DFT results

Compound  Symmetry  Method  Harmonic average of the effective mass of holes over crystal directions [mₑ]
W2Se3Te  Pmn21  DFT-LDA  1.028